Simulation summary

H interstitial in low-density amorphous InGaZnO4 (5.24 g/cm³), sample #8 (168 atoms), Fermi level at the CBM, relative to ½H2
functional: HSE06 (relaxed in HSE06)
remark: a learned potential made the glass; the activation energy is too high, to judge by measurements
E_form,min + E_mig (long-range), charge +1: 0.33 eV

hydrogen interstitial defect in amorphous In-Sn-Zn oxide of metal composition In:Sn:Zn = 4:1:1, sample-averaged, Fermi level at the conduction band minimum (n-type limit), ½H2 reference
functional: DD-PBE0
remark: a learned potential made the glass; the activation energy is too high, to judge by measurements on In-Ga-Zn oxides
E_form,min + E_mig (long-range), charge +1: 0.06 eV

hydrogen interstitial defect in amorphous In-Ga-Zn oxide of metal composition In:Ga:Zn = 3:1:1, sample #8 (168 atoms), Fermi level at the CBM, relative to ½H2
functional: HSE06 (relaxed in HSE06)
remark: a learned potential made the glass; the activation energy is too high, to judge by measurements
E_form,min + E_mig (long-range), charge +1: -0.04 eV

hydrogen interstitial defect in amorphous In-Sn-Zn oxide of metal composition In:Sn:Zn = 1:1:1, sample-averaged, Fermi level at the conduction band minimum (n-type limit), ½H2 reference
functional: HISS
remark: a learned potential made the glass; the activation energy is too high, to judge by measurements on In-Ga-Zn oxides
E_form,min + E_mig (long-range), charge +1: 0.33 eV

hydrogen interstitial defect in amorphous In-Ga-Zn oxide of metal composition In:Ga:Zn = 2:1:1, sample #3 (171 atoms), Fermi level at the CBM, relative to ½H2
functional: HSE06
remark: a learned potential made the glass; the activation energy is too high, to judge by measurements
E_form,min + E_mig (long-range), charge +1: 0.12 eV